DFT results

Ga3AlO6 (space group R3), Pb substituting for Al, 1 in 4 by MACE-MPA-0+D3(BJ) (machine-learned potential) → substitution energy 7.05 eV
SnTiSr2O6 (space group I4/m), Sb_Sn, 1 in 4 by SevenNet-l3i5 (machine-learned potential) → substitution energy 1.37 eV